formula, space group, system, method, remark, result
Ba2SrAs2, "P-3m1, #164", +0.75% equibiaxial strain in (0001), DFT-HSE06, -, theoretical min. direct gap 1.110 eV; E_strain 0.728 meV atom⁻¹; average in-plane stress (σxx + σyy)/2 (tensile > 0) 0.431 GPa
TiVMo6, "P4/mmm, #123", -, DFT-HSE06, -, theoretical energy gap 0.00 eV
SiN2, Pa-3, +2.4% biaxial strain in the (001) plane, GFN1-xTB (tight binding), -, volume 8.0 Å³ per atom
Hg2OS, Cm, -, DFT-r2SCAN, -, formation energy per atom -0.21 eV/atom
Nb3Cr, P4/mmm, -, DFT-r2SCAN, -, ρ_calc 8.403 g/cc; average nearest-neighbour interatomic distance 2.737 Å; lattice parameter along the a axis 3.171 Å; c 6.499 Å; Nb-site bond distance averaged over the first neighbor shell 2.941 Å
InGa4AsBi4, "R3m, #160", -, r2SCAN+D3(BJ), doubtful: it includes the strain energy of another functional's geometry, formation energy per atom -0.02 eV/atom
ScAgCuIn, F-43m, -, DFT-PBEsol, -, electrical resistivity at 300 K 17.7 uOhm cm
V5Pt, "Cmmm, #65", -, DFT-PBEsol, -, elastic-constant Debye temperature TD 414.1 K